Relaxed structures from a DFT study of Rh on Ga's site in GaAs (F-43m)

They can include metastable forms and reference structures, such as a clean host or a free molecule. Learned potentials proposed many of the starting structures, and made any amorphous part.

A periodic cell (As128Ga127Rh, net moment 2 μB), relaxed in HSE06:
256
Lattice="-11.3671 11.3671 11.3671 11.3671 -11.3671 11.3671 11.3671 11.3671 -11.3671" pbc="T T T"
As 9.943 12.683 -9.941
Ga 11.37 8.579 -8.54
Ga 8.487 11.356 -8.487
As 7.101 7.109 -7.102
As 12.786 7.13 -7.116
As 9.936 9.949 -7.088
As 7.08 12.792 -7.081
Ga 5.683 5.683 -5.683
Ga 11.366 5.699 -5.693
Ga 8.52 8.523 -5.673
Ga 5.666 11.364 -5.667
Ga 8.521 14.206 -5.677
As 7.107 4.264 -4.265
As 12.785 4.272 -4.27
As 4.258 7.096 -4.258
As 9.945 7.105 -4.257
As 7.096 9.944 -4.254
As 4.251 12.792 -4.251
As 9.943 12.787 -4.256
Ga 11.366 2.846 -2.848
Ga 2.838 5.667 -2.839
Ga 8.525 5.682 -2.84
Ga 14.207 5.685 -2.841
Ga 5.676 8.519 -2.837
Ga 11.366 8.527 -2.838
Ga 2.833 11.366 -2.834
Ga 8.519 11.368 -2.837
Ga 5.676 14.215 -2.837
Ga 2.834 17.074 -2.835
As 4.251 4.237 -1.42
As 9.947 4.262 -1.421
As 15.624 4.261 -1.421
As 1.417 7.089 -1.418
As 7.096 7.095 -1.419
As 12.788 7.105 -1.419
As 4.256 9.942 -1.418
As 9.941 9.945 -1.418
As 1.417 12.793 -1.417
As 7.097 12.791 -1.418
As 4.255 15.643 -1.419
As 1.414 18.509 -1.415
Rh -0.001 0 0
Ga 5.692 0 0
Ga 11.366 0 0
Ga 17.041 0 0
Ga 2.828 2.789 -0.004
Ga 8.528 2.84 0
Ga 14.204 2.84 0
Ga 19.906 2.788 0.005
Ga -0.001 5.657 0
Ga 5.674 5.668 0.001
Ga 11.367 5.683 0
Ga 17.059 5.667 0
Ga 2.836 8.515 0
Ga 8.519 8.521 0
Ga -0.001 11.367 0
Ga 5.676 11.367 0
Ga 2.836 14.219 0.001
Ga 8.518 14.213 0
Ga -0.001 17.076 0
As 7.11 -1.42 1.423
As 12.785 -1.422 1.425
As 18.455 -1.418 1.43
As 1.423 -1.315 1.424
As 4.279 1.418 1.43
As 9.948 1.421 1.425
As 15.622 1.42 1.424
As 1.414 4.225 1.415
As 18.483 4.236 1.42
As 7.109 4.261 1.421
As 12.786 4.262 1.421
As -1.419 7.089 1.418
As 4.255 7.091 1.42
As 9.945 7.105 1.419
As 15.637 7.095 1.419
As 1.417 9.941 1.417
As 7.097 9.943 1.419
As -1.418 12.793 1.418
As 4.256 12.792 1.418
As 9.941 12.788 1.419
As 1.417 15.645 1.418
As -1.416 18.509 1.415
Ga 5.689 -2.839 2.845
Ga 11.366 -2.846 2.848
Ga 17.04 -2.844 2.847
Ga 8.529 -0.001 2.848
Ga 14.204 0.001 2.848
Ga -0.005 2.789 2.829
Ga 5.694 2.844 2.847
Ga 11.366 2.845 2.848
Ga 17.044 2.839 2.845
Ga -2.84 5.667 2.839
Ga 2.834 5.66 2.835
Ga 8.527 5.685 2.842
Ga 14.208 5.682 2.84
Ga -0.001 8.515 2.837
Ga 5.676 8.518 2.837
Ga 11.367 8.527 2.838
Ga -2.835 11.366 2.834
Ga 2.833 11.368 2.834
Ga 8.519 11.366 2.837
Ga 0 14.219 2.837
Ga 5.677 14.215 2.837
Ga -2.835 17.074 2.835
Ga 2.838 17.066 2.839
Ga 2.879 0.012 2.88
As 7.107 -4.264 4.265
As 12.785 -4.272 4.27
As 4.285 -1.425 4.286
As 9.948 -1.424 4.27
As 15.621 -1.423 4.27
As 1.429 1.418 4.28
As 7.112 1.423 4.27
As 12.785 1.424 4.27
As -1.42 4.237 4.252
As 4.264 4.258 4.265
As 9.947 4.271 4.27
As 15.626 4.264 4.265
As -4.259 7.096 4.259
As 1.419 7.091 4.256
As 7.102 7.103 4.259
As 12.788 7.105 4.258
As -1.418 9.942 4.256
As 4.251 9.942 4.252
As 9.943 9.947 4.256
As -4.252 12.792 4.251
As 1.417 12.792 4.257
As 7.096 12.79 4.255
As -1.42 15.643 4.255
As 4.258 15.638 4.259
Ga 5.683 -5.683 5.684
Ga 2.844 -2.839 5.69
Ga 8.529 -2.849 5.691
Ga 14.203 -2.848 5.69
Ga -0.001 0 5.693
Ga 5.699 0.003 5.7
Ga 11.366 0 5.691
Ga 2.846 2.844 5.694
Ga 8.53 2.847 5.69
Ga 14.204 2.848 5.691
Ga -5.684 5.683 5.684
Ga 0 5.668 5.675
Ga 5.683 5.684 5.684
Ga 11.367 5.699 5.692
Ga -2.837 8.519 5.677
Ga 2.837 8.518 5.677
Ga 8.521 8.527 5.677
Ga -5.668 11.364 5.667
Ga -0.001 11.367 5.677
Ga 5.666 11.37 5.667
Ga -2.838 14.215 5.677
Ga 2.836 14.215 5.677
Ga 8.52 14.21 5.674
As 4.264 -4.264 7.108
As 9.947 -4.277 7.112
As 1.423 -1.42 7.111
As 7.115 -1.425 7.116
As 12.784 -1.425 7.111
As 4.269 1.423 7.113
As 9.949 1.425 7.111
As -4.265 4.264 7.108
As 1.421 4.261 7.11
As 7.108 4.271 7.109
As 12.786 4.276 7.112
As -7.103 7.109 7.102
As -1.42 7.095 7.097
As 4.259 7.103 7.102
As 9.946 7.129 7.115
As -4.255 9.944 7.097
As 1.418 9.943 7.097
As 7.08 9.942 7.081
As -7.081 12.792 7.081
As -1.419 12.791 7.097
As 4.254 12.79 7.097
As 9.937 12.784 7.089
As 7.102 15.625 7.102
Ga 8.532 -5.708 8.533
Ga 11.367 -2.852 8.53
Ga 5.69 -2.849 8.53
Ga 2.847 -0.001 8.53
Ga 8.532 0.001 8.533
Ga -0.001 2.84 8.529
Ga 5.689 2.847 8.53
Ga 11.366 2.851 8.53
Ga -2.841 5.682 8.526
Ga 2.841 5.685 8.527
Ga 8.527 5.699 8.528
Ga -5.674 8.523 8.521
Ga -0.001 8.521 8.519
Ga 5.677 8.527 8.522
Ga 11.361 8.577 8.539
Ga -8.488 11.356 8.487
Ga -2.838 11.368 8.52
Ga 2.837 11.366 8.52
Ga 8.487 11.377 8.488
Ga -5.678 14.206 8.522
Ga 5.673 14.21 8.521
As 7.111 -4.277 9.948
As 4.269 -1.424 9.949
As 9.949 -1.426 9.95
As 1.424 1.421 9.949
As 7.11 1.425 9.949
As -1.422 4.262 9.948
As 4.269 4.272 9.948
As 9.948 4.278 9.949
As -4.258 7.105 9.946
As 1.418 7.105 9.946
As 7.115 7.129 9.947
As -7.089 9.949 9.937
As -1.419 9.945 9.942
As 4.255 9.947 9.944
As 9.941 10.049 9.942
As -9.942 12.683 9.944
As -4.257 12.787 9.944
As 1.418 12.788 9.942
As 7.088 12.784 9.937
As 9.952 -7.143 9.953
Ga 8.529 -2.852 11.368
Ga 2.847 -2.846 11.367
Ga -0.001 0 11.367
Ga 5.69 0 11.367
Ga 2.847 2.845 11.367
Ga 8.529 2.852 11.367
Ga -5.693 5.699 11.367
Ga -0.001 5.683 11.367
Ga 5.692 5.699 11.368
Ga -2.839 8.527 11.367
Ga 2.837 8.527 11.368
Ga -8.54 8.579 11.371
Ga 8.538 8.577 11.362
As 1.425 -1.422 12.786
As 7.11 -1.425 12.785
As 4.269 1.424 12.786
As -4.271 4.272 12.786
As 1.42 4.262 12.786
As 7.111 4.276 12.787
As -7.117 7.13 12.787
As -1.42 7.105 12.788
As 4.257 7.105 12.789
Ga 5.689 -2.848 14.204
Ga 2.847 0.001 14.204
Ga -0.001 2.84 14.205
Ga 5.69 2.848 14.205
Ga -2.842 5.685 14.207
Ga 2.839 5.682 14.209
As 4.269 -1.423 15.622
As 1.423 1.42 15.623
As -1.422 4.261 15.625
As 4.264 4.264 15.627
Ga 2.846 -2.844 17.04
Ga -0.001 0 17.042
Ga 2.844 2.839 17.045
Ga -0.001 5.667 17.06
As 1.429 -1.418 18.455
As 1.419 4.236 18.483
Ga 0.004 2.788 19.907

A periodic cell (As128Ga127Rh, charge -1, net moment 3 μB), relaxed in HSE06:
256
Lattice="-11.3671 11.3671 11.3671 11.3671 -11.3671 11.3671 11.3671 11.3671 -11.3671" pbc="T T T"
Ga 11.392 8.538 -8.538
Ga 8.538 11.392 -8.538
As 7.108 7.108 -7.108
As 12.788 7.099 -7.099
As 9.948 9.948 -7.117
As 7.099 12.789 -7.099
Ga 5.688 5.688 -5.688
Ga 11.371 5.682 -5.682
Ga 8.533 8.533 -5.693
Ga 5.681 11.371 -5.682
As 7.107 4.265 -4.265
As 12.789 4.259 -4.259
As 4.265 7.107 -4.265
As 9.947 7.106 -4.266
As 7.106 9.947 -4.266
As 4.259 12.789 -4.259
Ga 5.681 2.845 -2.845
Ga 11.368 2.84 -2.84
Ga 17.06 2.834 -2.834
Ga 2.845 5.682 -2.845
Ga 8.527 5.686 -2.845
Ga 14.212 5.681 -2.839
Ga 5.686 8.528 -2.845
Ga 11.369 8.526 -2.846
Ga 2.839 11.368 -2.84
Ga 8.526 11.369 -2.846
Ga 5.68 14.212 -2.839
Ga 2.833 17.06 -2.834
As 1.402 1.403 -1.403
As 7.099 1.421 -1.421
As 12.79 1.42 -1.42
As 18.484 1.419 -1.419
As 4.267 4.268 -1.422
As 9.945 4.263 -1.421
As 15.633 4.261 -1.42
As 1.42 7.1 -1.421
As 7.108 7.108 -1.422
As 12.788 7.105 -1.421
As 4.262 9.946 -1.421
As 9.947 9.948 -1.423
As 1.419 12.79 -1.42
As 7.104 12.788 -1.421
As 4.261 15.633 -1.42
As 1.419 18.484 -1.419
Rh 0 0 0
Ga 5.67 0 0
Ga 11.367 0 0
Ga 17.064 0 0
Ga 2.829 2.829 -0.025
Ga 8.521 2.841 -0.002
Ga 14.213 2.841 0.002
Ga 0 5.67 0
Ga 5.685 5.685 -0.004
Ga 11.367 5.684 0
Ga 2.841 8.521 -0.002
Ga 8.527 8.528 -0.001
Ga 0 11.367 0
Ga 5.683 11.367 0
Ga 2.841 14.213 0.002
Ga 0 17.064 0
As 1.403 -1.403 1.403
As 7.099 -1.421 1.421
As 12.79 -1.42 1.42
As 18.484 -1.419 1.419
As -1.403 1.403 1.403
As 4.25 1.419 1.419
As 9.944 1.42 1.42
As 15.634 1.421 1.421
As 1.419 4.25 1.419
As 7.101 4.261 1.42
As 12.788 4.263 1.421
As -1.421 7.1 1.421
As 4.261 7.101 1.42
As 9.946 7.104 1.421
As 1.419 9.944 1.42
As 7.104 9.946 1.421
As -1.42 12.79 1.42
As 4.262 12.788 1.421
As 1.42 15.634 1.421
As -1.419 18.484 1.419
Ga 5.681 -2.845 2.845
Ga 11.368 -2.84 2.84
Ga 17.06 -2.834 2.834
Ga 2.829 -0.025 2.829
Ga 8.521 -0.002 2.841
Ga 14.213 0.002 2.841
Ga -0.026 2.829 2.829
Ga 5.673 2.834 2.834
Ga 11.366 2.84 2.84
Ga 17.052 2.845 2.845
Ga -2.845 5.682 2.845
Ga 2.833 5.674 2.834
Ga 8.522 5.681 2.84
Ga 14.206 5.686 2.845
Ga -0.002 8.521 2.841
Ga 5.681 8.522 2.84
Ga 11.365 8.526 2.846
Ga -2.84 11.368 2.84
Ga 2.839 11.366 2.84
Ga 8.526 11.365 2.846
Ga 0.002 14.213 2.841
Ga 5.686 14.207 2.845
Ga -2.834 17.06 2.834
Ga 2.845 17.052 2.845
As 7.107 -4.265 4.265
As 12.789 -4.259 4.259
As 4.267 -1.422 4.268
As 9.945 -1.421 4.263
As 15.633 -1.42 4.261
As 1.419 1.419 4.25
As 7.101 1.42 4.261
As 12.788 1.421 4.263
As -1.422 4.268 4.268
As 4.259 4.259 4.259
As 9.945 4.259 4.259
As 15.627 4.265 4.265
As -4.265 7.107 4.265
As 1.42 7.101 4.261
As 7.102 7.102 4.26
As 12.787 7.106 4.266
As -1.421 9.946 4.263
As 4.259 9.945 4.259
As 9.946 9.946 4.267
As -4.259 12.789 4.259
As 1.421 12.788 4.263
As 7.106 12.787 4.266
As -1.42 15.633 4.261
As 4.265 15.627 4.265
Ga 5.688 -5.688 5.688
Ga 11.371 -5.682 5.682
Ga 2.845 -2.845 5.682
Ga 8.527 -2.845 5.686
Ga 14.212 -2.84 5.681
Ga 0 0 5.67
Ga 5.685 -0.004 5.685
Ga 11.367 0 5.684
Ga -2.845 2.845 5.682
Ga 2.833 2.834 5.674
Ga 8.522 2.84 5.681
Ga 14.206 2.845 5.686
Ga -5.688 5.688 5.688
Ga -0.005 5.685 5.685
Ga 5.679 5.679 5.679
Ga 11.363 5.682 5.682
Ga -2.845 8.528 5.686
Ga 2.839 8.522 5.681
Ga 8.522 8.522 5.685
Ga -5.682 11.371 5.682
Ga 0 11.367 5.684
Ga 5.681 11.363 5.682
Ga -2.84 14.212 5.681
Ga 2.844 14.207 5.686
As 7.108 -7.108 7.108
As 12.788 -7.099 7.099
As 4.265 -4.265 7.107
As 9.947 -4.266 7.106
As 1.42 -1.421 7.1
As 7.108 -1.422 7.108
As 12.788 -1.421 7.105
As -1.421 1.421 7.1
As 4.261 1.42 7.101
As 9.946 1.421 7.105
As -4.265 4.265 7.107
As 1.42 4.261 7.101
As 7.102 4.26 7.102
As 12.787 4.266 7.106
As -7.108 7.108 7.108
As -1.422 7.108 7.108
As 4.26 7.102 7.102
As 9.945 7.099 7.099
As -4.266 9.947 7.106
As 1.421 9.946 7.105
As 7.099 9.945 7.099
As -7.1 12.789 7.099
As -1.422 12.788 7.105
As 4.265 12.787 7.106
Ga 11.392 -8.538 8.538
Ga 8.533 -5.693 8.533
Ga 5.686 -2.845 8.528
Ga 11.369 -2.846 8.526
Ga 2.841 -0.002 8.521
Ga 8.527 -0.001 8.528
Ga -0.002 2.841 8.521
Ga 5.68 2.839 8.522
Ga 11.365 2.846 8.526
Ga -2.845 5.686 8.528
Ga 2.839 5.681 8.522
Ga 8.522 5.685 8.522
Ga -5.694 8.533 8.533
Ga -0.001 8.528 8.528
Ga 5.685 8.522 8.522
Ga 11.341 8.538 8.538
Ga 8.538 11.342 8.538
Ga -8.539 11.392 8.538
Ga -2.846 11.369 8.526
Ga 2.845 11.365 8.526
As 9.948 -7.117 9.948
As 7.106 -4.266 9.947
As 4.262 -1.421 9.946
As 9.947 -1.423 9.948
As 1.419 1.42 9.944
As 7.104 1.421 9.946
As -1.421 4.263 9.946
As 4.259 4.259 9.945
As 9.946 4.267 9.946
As -4.266 7.106 9.947
As 1.421 7.105 9.946
As 7.099 7.099 9.945
As -7.117 9.948 9.948
As -1.423 9.948 9.948
As 4.267 9.946 9.946
As 9.964 9.964 9.964
Ga 8.538 8.538 11.342
Ga 8.538 -8.538 11.392
Ga 5.681 -5.682 11.371
Ga 2.839 -2.84 11.368
Ga 8.526 -2.846 11.369
Ga 0 0 11.367
Ga 5.683 0 11.367
Ga -2.84 2.84 11.368
Ga 2.839 2.84 11.366
Ga 8.526 2.846 11.365
Ga -5.682 5.682 11.371
Ga 0 5.684 11.367
Ga 5.681 5.682 11.363
Ga -8.538 8.538 11.392
Ga -2.846 8.526 11.369
Ga 2.845 8.526 11.365
As 7.099 -7.099 12.789
As 4.259 -4.259 12.789
As 1.419 -1.42 12.79
As 7.104 -1.421 12.788
As -1.42 1.42 12.79
As 4.262 1.421 12.789
As -4.259 4.259 12.789
As 1.421 4.263 12.789
As 7.106 4.266 12.787
As -7.1 7.099 12.789
As -1.422 7.105 12.788
As 4.265 7.106 12.787
Ga 5.68 -2.839 14.212
Ga 2.841 0.002 14.213
Ga 0.002 2.841 14.213
Ga 5.686 2.845 14.207
Ga -2.84 5.681 14.212
Ga 2.844 5.686 14.207
As 4.261 -1.42 15.633
As 1.42 1.421 15.634
As -1.42 4.261 15.633
As 4.265 4.265 15.627
Ga 2.833 -2.834 17.061
Ga 0 0 17.064
Ga -2.834 2.834 17.06
Ga 2.845 2.845 17.053
As 1.419 -1.419 18.484
As -1.419 1.419 18.484

A periodic cell (As128Ga127Rh, charge +1, net moment 1 μB), relaxed in DD-r2SCAN (8.6% exact exchange):
256
Lattice="-11.3151 11.3151 11.3151 11.3151 -11.3151 11.3151 11.3151 11.3151 -11.3151" pbc="T T T"
Ga 11.31 8.508 -8.488
Ga 8.499 11.28 -8.5
As 7.069 7.072 -7.069
As 12.735 7.086 -7.079
As 9.904 9.9 -7.059
As 7.091 12.727 -7.092
Ga 5.653 5.653 -5.654
Ga 11.308 5.666 -5.662
Ga 5.666 11.307 -5.666
Ga 8.479 8.48 -5.648
As 4.251 12.73 -4.251
As 7.066 4.24 -4.24
As 12.727 4.251 -4.249
As 4.237 7.063 -4.238
As 9.898 7.071 -4.239
As 7.069 9.899 -4.239
As 9.9 12.728 -4.237
Ga 5.655 2.821 -2.823
Ga 11.313 2.832 -2.833
Ga 16.956 2.838 -2.84
Ga 2.821 5.647 -2.822
Ga 8.482 5.653 -2.825
Ga 14.139 5.661 -2.829
Ga 5.651 8.481 -2.825
Ga 11.313 8.487 -2.824
Ga 2.832 11.314 -2.832
Ga 8.482 11.315 -2.824
Ga 5.657 14.145 -2.831
Ga 2.827 16.983 -2.828
As 7.077 1.413 -1.414
As 12.726 1.416 -1.417
As 4.224 4.218 -1.41
As 9.901 4.243 -1.415
As 15.551 4.243 -1.414
As 1.413 7.069 -1.413
As 7.062 7.062 -1.413
As 12.728 7.073 -1.412
As 4.241 9.9 -1.414
As 9.896 9.898 -1.412
As 1.416 12.731 -1.417
As 7.068 12.732 -1.414
As 4.239 15.565 -1.416
As 1.407 18.407 -1.408
As 1.345 1.35 -1.345
Ga 5.669 0.002 0.005
Ga 11.314 -0.001 0
Ga 2.819 2.803 0.034
Ga 8.49 2.828 0
Ga 14.138 2.828 0
Ga 19.811 2.802 -0.034
Ga 5.647 5.645 0.007
Ga 16.982 5.645 -0.007
Ga -0.001 5.656 0
Ga 11.314 5.658 0
Ga 2.826 8.486 -0.001
Ga 8.479 8.481 0.001
Ga -0.001 11.317 0
Ga 5.653 11.316 -0.001
Ga 2.826 14.147 -0.002
Ga -0.001 16.979 0
Rh -0.001 22.551 0
As -1.346 1.35 1.346
As 7.079 -1.415 1.416
As 12.727 -1.417 1.419
As 1.44 -1.328 1.44
As 4.262 1.413 1.429
As 9.903 1.416 1.417
As 15.552 1.413 1.415
As 1.417 4.245 1.418
As 7.077 4.243 1.415
As 12.728 4.243 1.415
As 18.405 4.218 1.41
As -1.414 7.069 1.413
As 4.241 7.07 1.413
As 9.9 7.073 1.413
As 1.411 9.9 1.411
As 7.068 9.901 1.411
As -1.417 12.731 1.417
As 4.238 12.732 1.411
As 1.412 15.563 1.412
As -1.409 18.407 1.408
Ga 5.667 -2.827 2.832
Ga 11.313 -2.834 2.835
Ga 16.963 -2.835 2.836
Ga 8.491 0.001 2.832
Ga 14.139 0 2.832
Ga 0.033 2.803 2.819
Ga 5.673 2.838 2.84
Ga 11.316 2.832 2.833
Ga 16.973 2.821 2.823
Ga -2.822 5.647 2.822
Ga 2.835 5.661 2.836
Ga 8.49 5.661 2.829
Ga 14.147 5.653 2.825
Ga -0.001 8.486 2.827
Ga 5.656 8.487 2.826
Ga 11.316 8.487 2.824
Ga -2.833 11.314 2.833
Ga 2.821 11.318 2.822
Ga 8.482 11.316 2.823
Ga -0.003 14.147 2.827
Ga 5.651 14.149 2.822
Ga -2.829 16.983 2.828
Ga 2.826 16.976 2.826
Ga 2.884 0.019 2.884
As 7.075 -4.244 4.245
As 9.903 -1.414 4.247
As 15.553 -1.417 4.246
As 12.728 1.417 4.247
As -1.411 4.218 4.225
As 4.247 4.244 4.248
As 15.563 4.24 4.24
As 9.902 4.251 4.249
As -4.239 7.063 4.238
As 1.412 7.07 4.242
As 7.07 7.071 4.239
As 12.731 7.071 4.239
As -1.415 9.9 4.242
As 4.231 9.899 4.232
As 9.898 9.9 4.236
As 1.41 12.732 4.239
As 7.064 12.731 4.234
As -1.417 15.565 4.24
As 4.24 15.562 4.241
As 12.727 -4.253 4.253
As 4.272 -1.423 4.273
As 1.428 1.413 4.263
As 7.081 1.416 4.25
As -4.252 12.73 4.251
Ga 0.006 5.645 5.648
Ga 8.483 8.488 5.648
Ga 5.637 11.322 5.638
Ga 11.31 11.317 5.645
Ga 8.474 14.153 5.642
Ga 5.653 -5.654 5.654
Ga 2.831 -2.827 5.667
Ga 8.488 -2.828 5.659
Ga 14.14 -2.834 5.664
Ga 0.004 0.002 5.67
Ga 5.677 0.007 5.677
Ga 11.315 0.001 5.661
Ga -2.823 2.821 5.656
Ga 2.839 2.838 5.674
Ga 8.493 2.833 5.664
Ga 14.146 2.83 5.658
Ga -5.654 5.653 5.654
Ga 5.66 5.661 5.661
Ga 11.32 5.666 5.663
Ga -2.826 8.481 5.652
Ga 2.826 8.487 5.657
Ga -5.667 11.307 5.666
Ga -0.002 11.316 5.654
Ga -2.832 14.146 5.658
Ga 2.821 14.149 5.652
As 7.041 9.891 7.042
As 4.244 -4.244 7.076
As 9.902 -4.245 7.074
As 1.416 -1.415 7.079
As 7.082 -1.417 7.083
As 12.729 -1.415 7.074
As 4.249 1.416 7.081
As 9.904 1.417 7.076
As -4.241 4.24 7.067
As 1.414 4.243 7.078
As 7.074 4.247 7.075
As 12.731 4.25 7.075
As -7.07 7.072 7.069
As -1.414 7.062 7.062
As 4.238 7.071 7.071
As 9.894 7.086 7.079
As -4.24 9.899 7.069
As 1.411 9.901 7.069
As 12.725 9.9 7.059
As -7.092 12.727 7.092
As -1.414 12.732 7.068
As 4.233 12.731 7.065
As 9.885 12.728 7.053
As 7.067 15.559 7.068
Ga 8.43 11.334 8.431
Ga 8.478 -5.654 8.479
Ga 5.658 -2.828 8.489
Ga 11.315 -2.829 8.488
Ga 2.831 0.001 8.492
Ga 8.493 0.003 8.493
Ga 0 2.828 8.491
Ga 5.663 2.833 8.493
Ga 11.317 2.832 8.488
Ga -2.826 5.653 8.482
Ga 2.828 5.661 8.49
Ga 8.488 5.66 8.489
Ga -5.649 8.48 8.48
Ga 0.001 8.481 8.48
Ga 5.647 8.488 8.483
Ga 11.318 8.508 8.488
Ga -8.5 11.28 8.5
Ga -2.825 11.315 8.483
Ga 2.822 11.316 8.483
As 9.897 -7.071 9.898
As 7.073 -4.245 9.902
As 4.246 -1.414 9.904
As 9.903 -1.415 9.904
As 1.416 1.416 9.903
As 7.075 1.417 9.904
As -1.415 4.243 9.902
As 9.902 4.248 9.903
As 4.248 4.251 9.903
As -4.24 7.071 9.899
As 1.412 7.073 9.901
As 7.078 7.086 9.895
As -7.06 9.9 9.904
As -1.413 9.898 9.896
As 4.235 9.9 9.899
As 9.874 9.986 9.874
As 7.052 12.728 9.886
Ga 2.834 -2.834 11.314
Ga 8.487 -2.829 11.316
Ga -0.001 -0.001 11.315
Ga 5.66 0.001 11.316
Ga -2.834 2.832 11.313
Ga 2.832 2.832 11.317
Ga 8.487 2.832 11.318
Ga -5.663 5.666 11.309
Ga -0.001 5.658 11.315
Ga 5.662 5.666 11.321
Ga -8.489 8.508 11.311
Ga -2.825 8.487 11.313
Ga 2.824 8.487 11.317
Ga 8.487 8.508 11.319
Ga 5.644 11.317 11.311
As 4.252 -4.253 12.728
As 1.418 -1.417 12.727
As 7.073 -1.415 12.73
As -1.418 1.416 12.727
As 4.246 1.417 12.729
As 1.414 4.243 12.728
As 7.074 4.25 12.732
As -4.25 4.251 12.728
As -7.08 7.086 12.735
As -1.413 7.073 12.729
As 4.238 7.071 12.732
As 7.059 9.9 12.726
Ga 5.663 -2.834 14.14
Ga 2.831 0 14.139
Ga -0.001 2.828 14.139
Ga 5.657 2.83 14.146
Ga -2.829 5.661 14.14
Ga 2.825 5.653 14.148
As 4.245 -1.417 15.554
As 1.414 1.413 15.552
As -1.415 4.243 15.552
As 4.24 4.24 15.563
Ga 2.835 -2.835 16.963
Ga 2.822 2.821 16.974
Ga -0.008 5.645 16.982
As 1.409 4.218 18.405
Ga -0.034 2.803 19.811
